First-principles data

According to PBEsol+DMFT, Ti2Cu3Si [P6_3/mmc, hexagonal] has a largest lasting moment of a d shell in the paramagnet of 0.578 μB, a largest instantaneous moment of a d shell of 1.724 μB and a mass enhancement of the quasiparticles of 1.446.
At the PBEsol level, RhNi2Zn3 [P4/mmm] shows an elastic constant C33 of 246.2 GPa, an elastic constant C44 of 117.3 GPa and a Poisson's ratio (Hill average) of 0.338.
According to PBEsol, Hf substituting for Gd in GdAgSi [P-62m] (1 in 9) has a lattice constant a of 6.935 Å, a lattice constant c of 4.171 Å, a mean distance from the doped site to its 15 nearest neighbours of 3.186 Å and a change in volume per atom of -1.957 %.
At the HSE06 level, Cs2TaVCl12 [P2/m, monoclinic] shows a calculated band gap of 2.26 eV.
According to r2SCAN, ordered BiSeI0.5Cl0.5 [Pmn2_1, orthorhombic] has a formation energy of -0.65 eV/atom.
At the LDA level, a substitutional Ta impurity at the Nb site in NbPd3Zn2 [P4/mmm, tetragonal] (substituted fraction x = 1/4) shows a density of states within about 0.4 eV of the Fermi level of 0.417 states/eV per atom.
According to N12, the (1 0 1) surface plane of YRhPO [P4/nmm, tetragonal] (thickness t = 10.5 Å) has a density of states within about 0.2 eV of the Fermi level of 0.153 states/eV per atom.
According to PBEsol, Si substituting for Ge in Sc3NiGa3Ge2 [P31m] (1 in 6) has a substitution energy of 0.01 eV.
At the BLYP level, a substitutional Pb impurity at the Al site in TiAuAl [F-43m, cubic] (substituted fraction x = 1/8) shows a calculated widest gap near the Fermi level of 0.717 eV and a calculated gap between filled and empty levels of 0.000 eV.
At the PBEsol level, the (010) surface of Mg2Y3Au3Zn [Amm2] (19.5 Å film) shows a surface energy of 1.37 J/m2.
At the r2SCAN level, the (1 0 0) surface plane of VMoTaO6 [P-42_1m, tetragonal] (thickness t = 4.8 Å) shows an ionization energy of 5.37 eV.
According to HLE17, KSmPdO3 [C2/m] has a net magnetic moment of 0.83 μB/atom.
At the HSE06 level, P substituting for Se (site 2 of 2) in Pb8SSe6Te [Cmmm] (1 in 12) shows a substitution energy of 2.14 eV.
According to WC, a neutral Ba vacancy in LiBa2PtO6 [Fm-3m, cubic] (calculated in a cell of 40 atoms) has a density of states within about 0.4 eV of the Fermi level of 0.798 states/eV per atom.
According to LDA, the (0 1 0) surface plane of Ca2PbSnO6 [P2_1/c, monoclinic] (thickness t = 11.6 Å) has a calculated band gap of 1.06 eV.
According to r2SCAN, the (100) surface of TiIn3 [I4/mmm] (6.2 Å film) (remark: doubtful) has a density of states within about 0.2 eV of the Fermi level of 0.940 states/eV per atom.
According to PBEsol, neutral Ba on the Sr site (next to 6 Ba and 6 Sr) in Ba2Sr7 [P-31m, trigonal] (supercell of 27 atoms, under barium-rich conditions) has a formation energy of 0.04 eV.
According to PBEsol, CaMg3Ti4O12 [Pm] has a formation energy of -3.06 eV/atom.
According to HSE06, Te substituting for I (next to 4 K and 2 Na) in K3Na2I5 [Immm] (1 in 15) has a lattice constant a of 4.881 Å, a lattice constant b of 6.990 Å, a lattice constant c of 24.11 Å, a mean distance from the doped site to its 6 nearest neighbours of 3.495 Å and a change in volume per atom of 0.299 %.
At the HSE06 level, the (0 0 1) surface plane of RhPt2Bi4 [C2/m, monoclinic] (thickness t = 6.1 Å) shows a work function of 4.04 eV.
According to MS0, a substitutional Sn impurity at the S site in SO3 [P2_1/c, monoclinic] (substituted fraction x = 1/8) has a net spin moment of the cell of 2 μB and a largest spin moment on one atom of 0.748 μB.
At the r2SCAN+SOC level, neutral In on the vanadium site (3-fold site) in V3InC2 [P6_3/mmc, hexagonal] (supercell size: 48 atoms, reference: pure elements) shows a formation energy of 3.59 eV.
At the MGGAC level, Hf2MoIn [P4/mmm, tetragonal] shows a density of states within about 0.2 eV of the Fermi level of 0.501 states/eV per atom and a mean Fermi velocity of 4.377 10⁵ m/s.
According to r2SCAN+D3(BJ), an atomically thin sheet of Si2Te2I [P-1, triclinic] (1-layer-thick film) has a cleavage energy of 0.19 J/m2.
At the r2SCAN level, Cr3WB4 [Pc] shows a density of 9.009 g/cm³, a mean distance to the nearest neighbour of 1.990 Å, a lattice constant a of 4.200 Å, a lattice constant b of 4.200 Å, a lattice constant c of 8.278 Å and a β of the conventional cell of 104.7 °.
According to PBEsol, a neutral In vacancy (site 2 of 2) in CaIn2PbBr6 [R3, rhombohedral] (supercell size: 30 atoms, reference: pure elements) has a formation energy of 1.00 eV.
At the DD-PBE0 level, a neutral Ba vacancy (11-fold site) in Ba2SiS4 [Ama2, orthorhombic] (calculated in a cell of 28 atoms) shows a calculated widest gap near the Fermi level of 2.772 eV, a calculated gap between filled and empty levels of 1.600 eV, a net spin moment of the cell of 2 μB and a largest spin moment on one atom of 0.396 μB.
According to TM, the (100) surface of Mg6RhAg [I4/mmm] (11.4 Å film) has a density of states within about 0.2 eV of the Fermi level of 0.438 states/eV per atom.
At the r2SCAN level, a substitutional Sn impurity at the Sc site in YScAl2N4 [P2/m, monoclinic] (substituted fraction x = 1/4) shows a lattice constant a of 5.378 Å, a lattice constant b of 3.119 Å, a lattice constant c of 5.381 Å, a mean distance from the doped site to its 6 nearest neighbours of 2.239 Å and a change in volume per atom of 0.083 %.
According to r2SCAN, a substitutional Cu impurity at the Pd site in Ti6PdAu [Pm-3, cubic] (substituted fraction x = 1/4) has a substitution energy of 1.17 eV.
At the TM level, the (11-20) surface plane of AlGeP [P3m1, trigonal] (thickness t = 7.8 Å) shows an ionization energy of 5.13 eV.
At the HISS level, the (0001) surface plane of Mn3Ga4 [R-3m, rhombohedral] (thickness t = 6.5 Å) (remark: doubtful: it includes the strain energy of another functional's geometry) shows a surface energy of 0.83 J/m2.